Compound; Case; Method; Remark; Result
IrO2/Ir(211); -; optB88-vdW//rev-vdW-DF2; the same calculation in rev-vdW-DF2 missed its lab check on binding energies; "Gibbs adsorption energy within the harmonic approximation at 200 °C and 10 Pa -3.77 eV; Gibbs adsorption energy within the harmonic approximation at 300 °C and 10 Pa -3.48 eV; Gibbs adsorption energy within the harmonic approximation at 400 °C and 10 Pa -3.19 eV"
free-standing wurtzite (P6_3mc) ZnO(11-20) slab with 10 cation layers; after adsorption of 3 HF per 29 Å² on each of the two surfaces; r2SCAN+rVV10; not checked against measurements; "polar displacement at the film centre normalised to bulk, projected on the bulk polarisation direction 101 %; size of the in-plane polar shift between the cation and anion sublattices in the middle of the film 0.628 Å; absolute out-of-plane polar displacement of the cations with respect to the anions at mid-film 0.000 Å"
molybdenum–cesium neutral-atom pair in isolation; spin-polarized (unrestricted), lowest state found; scalar-relativistic Hartree-Fock; unlike r2SCAN's; "difference between the numbers of majority- and minority-spin electrons at 1.2 Å 1; difference between the numbers of majority- and minority-spin electrons at 1.8 Å 5; difference between the numbers of majority- and minority-spin electrons at 2 Å 5"
gas-phase dissociative ionization e⁻ + BMe(NH2)2 → B(NH2)2⁺ + CH3 + 2 e⁻; -; r2SCAN-D4//ωB97X-D3(BJ); not checked against measurements; thermochemical onset at 0 K 10.06 eV
Si32C16O48H32 supercell representing OSG (SiCOH) with one CH2 bridge per three oxygen bridges; one Ar atom, one cell's bottleneck, 10 Si/3 C/7 O ring, center 1.68 Å from nearest pristine-glass atom, min. contact 2.31 Å (Ar–H); r2SCAN+rVV10; "not checked against measurements; the glass is a bond-switching model"; "percolation barrier for permeation through the glass, measured from the free gas 1.09 eV; diffusion activation energy ED (maximum along the most favourable pathway through the glass, measured from the most stable site) 1.36 eV; permeation-barrier zero-point correction ΔE_ZPE 0.02 eV"
reaction SiFClBr(g) + e⁻ → SiClBr⁺(g) + F(g) + 2e⁻; -; r2SCAN-D4//ωB97X-D3(BJ); not checked against measurements; thermochemical onset at 0 K 14.04 eV
rutile cell of 8 TiO2 formula units with 2 Ti replaced with La and 1 O atom removed; lowest-energy configuration found, (001) film under +2% biaxial strain, space group P1, ideal rutile axes with a ≤ b, single domain, constant strain, 0 K; LDA; "the same calculation in r2SCAN+rVV10 missed its lab check; the rutile cell is partly reconstructed; undoped rutile TiO2 comes out much too soft"; "average static permittivity ⟨εs⟩ 27.7; static εr perpendicular to the film surface 30.5; εs along a 25.6; static permittivity εb 26.8; εc(0) 30.7"
P–O bond cleavage in PO(OH)2-OSi(OH)3 (phosphosilicate glass model cluster) via acidic hydrolysis with aqueous H3O⁺; explicit solvation by 3 further H2O, 1 mol dm⁻³ etchant, by an associative mechanism; ωB97M-V/C-PCM//B3LYP-D4; "this method missed its lab check; probably too high, as the hydronium must stay beside the bond"; "ΔG‡(25 °C, largest rise from reactants or any earlier minimum) 120.4 kJ/mol; log10 of the per-bond transition state theory rate in s⁻¹ at 25 °C in 1 M etchant -8.3"
decomposition of surface-bound SiN to N* and Si* on Si-terminated NiSi2 (111); -; harmonic transition-state theory on RPBE//rev-vdW-DF2; the surface itself rearranges; "log10 of the forward rate constant in s⁻¹ at 200 °C 1.7; log10 of the forward rate constant in s⁻¹ at 300 °C 3.6; log10 of the forward rate constant in s⁻¹ at 400 °C 4.9; log10 of the backward rate constant in site⁻¹ s⁻¹ at 300 °C and unit coverages 8.6"
Co(CO)* ⟶ Co* + CO* dissociation on the mixed Al/Co-terminated (110) facet of CoAl; -; RPBE//rev-vdW-DF2; "this method puts whole depositions too far uphill; may include the slab's own magnetism; the program warned about an electronic state"; reaction energy at infinite separation of the adsorbed species -0.60 eV
gaseous C2F5I; name: pentafluoroiodoethane; PBE0-D3(BJ)//ωB97X-D3(BJ); -; "IE_v 10.37 eV; adiabatic ionization energy 10.07 eV"
a-SiO2 (4.1 OH/nm²); "H2 adsorbed on a full inhibitor layer of (dimethylamino)trimethylsilane (bound by SiMe3(NMe2) + H* → SiC3H9* + C2H7N; 2.8 per nm²), 1.45 nm² surface unit cell, gas-phase pressure of 10 Pa"; transition-state theory on r2SCAN+rVV10; "this method missed its lab check on layers' densities and losses; one patch of a glass that a learned potential made; the slab has a lower form"; log₁₀ of the equilibrium fractional surface coverage of the undissociated molecule at 250 °C, reactions excluded -6.6